Calculated properties

VTiNb2S8 (Cmmm); DFT (r2SCAN); density 3.840 g/cm³; mean distance to the nearest neighbour 2.367 Å; lattice constant a 8.306 Å; lattice constant b 8.407 Å; lattice constant c 6.702 Å; mean distance from S to its 3 nearest neighbours 2.416 Å
RaI2Br2 (P1); DFT (r2SCAN); density 5.135 g/cm³; mean distance to the nearest neighbour 3.013 Å; lattice constant a 5.565 Å; lattice constant b 8.689 Å; lattice constant c 9.048 Å; mean distance from I to its nearest neighbour 3.021 Å
Mg4Mn3CdS4Te4 (Cm); hybrid DFT (HSE06); density 3.788 g/cm³; mean distance to the nearest neighbour 2.546 Å; lattice constant a 13.89 Å; lattice constant b 8.632 Å; lattice constant c 10.15 Å; β of the conventional cell 133.1 °
GeN3Br (P21/m); DFT-PBEsol; density 3.629 g/cm³; mean distance to the nearest neighbour 1.663 Å; lattice constant a 6.233 Å; lattice constant b 3.682 Å; lattice constant c 7.768 Å; β of the conventional cell 92.66 °
AgAu2Ge (Cmcm); DFT-PBEsol; density 13.92 g/cm³; mean distance to the nearest neighbour 2.841 Å; lattice constant a 5.788 Å; lattice constant b 9.820 Å; lattice constant c 4.822 Å; mean distance from Ag to its 12 nearest neighbours 2.897 Å
CdSiSb2 (I-42d); hybrid DFT (HSE06); density 5.278 g/cm³; mean distance to the nearest neighbour 2.647 Å; lattice constant a 6.336 Å; lattice constant c 12.04 Å; mean distance from Sb to its 4 nearest neighbours 2.703 Å
InGa3V4O16 (C2); hybrid DFT (HSE06); density 5.450 g/cm³; mean distance to the nearest neighbour 1.800 Å; lattice constant a 9.013 Å; lattice constant b 11.06 Å; lattice constant c 6.521 Å; β of the conventional cell 132.7 °
Hg2CdZnS3Se (Pm); DFT-PBEsol; density 6.429 g/cm³; mean distance to the nearest neighbour 2.448 Å; lattice constant a 5.824 Å; lattice constant b 4.072 Å; lattice constant c 8.213 Å; β of the conventional cell 90.05 °